When an antipolar o-HfO2 (001) film (Pbca, freestanding, 2 cation layers thick) (clean slab, indexed to a 10.0 × 5.2 × 5.0 Å bulk cell) is calculated with r2SCAN+rVV10 (remark: not checked against measurements; the film left that phase as it relaxed, and what it became depends on the search), the d_1,2 (cation layers numbered from the surface, mean of both surfaces) is 2.754 angstrom.

When wurtzite Al0.67Sc0.33N with Y on 8.33% of the cation sites ((0001) film at -2% biaxial strain, one quasi-random Al28Sc16Y4N48 cell, uniform polarization reversal through the layered hexagonal structure) is calculated with r2SCAN+rVV10, the Ps = ΔP/2 along the c axis is 114.8 μC cm⁻², the mean anion displacement relative to the cations is 1.150 angstrom and the path-averaged effective charge of an anion is -2.95 e.

When the 180° domain wall on (21-30) in wurtzite SiC (an IDB* with a kink every 2½ cells, whose step moves those kinks) is calculated with r2SCAN+rVV10 (remark: this method missed its lab check), the expansion across the domain wall is 3 pm.

When N_O in amorphous In-Zn oxide (In:Zn = 1:1) (at an O position whose bonds measured 1.87 and 1.95 Å to Zn and 2.03 Å to In before the defect was introduced) is calculated with DFT-r2SCAN (remark: a learned potential made the glass; not checked against measurements, and a related check on crystals missed; the RPA puts such levels lower in energy; one site in one model), the (+1/-1) charge transition level below the CBM is 0.29 eV.

When a surface Ti atom (bonded to H and 5 N; 0.1 Å below the adsorbate-free surface's top heavy atom; one of 2 alike) beside intact adsorbed SiH3(NiPr2) on bare TiN(100) (coverage 0.86 per nm²) is calculated with RPBE ΔSCF on r2SCAN+rVV10 geometries (remark: its lab check passed, but had no case like this; its calibration, in a metal, may not carry over), the Ti 2p3/2 core-level binding energy (CLBE, Fermi-level reference, aligned to one measured peak) is 454.79 eV.

We ran DFT-r2SCAN on an added F atom (bonded to 2 Hf at 2.20 to 2.32 Å and 1 Ti at 2.21 Å; 2.0 Å into the monoclinic HfO2(010) from the electrode's outer plane) at F on O's site (2.0 Å into the monoclinic HfO2(010) from the electrode's outer plane) in a stack of (010)-oriented monoclinic HfO2 between two (001)-oriented TiN electrodes with O added at an areal density of 3.7 nm⁻² (remark: one small model of the interface) and found that its ground-state net Bader charge on the fluorine atom is -0.83 e and its increase in electron population on the core-hole atom from states within about 1 eV of the Fermi energy is 0.00.

We ran optB88-vdW//rev-vdW-DF2 on the conversion of adsorbed WCl6 and adsorbed silicon into adsorbed WCl5 and adsorbed SiCl on W(110) (remark: this method puts whole depositions too far uphill) and found that its energy of reaction with all species adsorbed separately is -3.08 eV.

When an extra Bi atom in organosilicate low-k glass (SiCOH) with one methyl group bonded to each Si (net charge +1, mean of per-cell minimum-energy sites) is calculated with DFT-r2SCAN (remark: the glass is a bond-switching model), the q_Bader(Bi) is 1.35 e and the total magnetization is 0 Bohr magnetons.